Calculated properties

According to r2SCAN meta-GGA, Hf$_{2}$Ta$_{2}$O$_{9}$ in P2/m has a volume of 13.9 Å³ per atom.

At the r2SCAN meta-GGA level, Li$_{5}$Ni$_{4}$GaTi$_{2}$O$_{12}$ in C2 shows a volume of 8.8 Å³ per atom.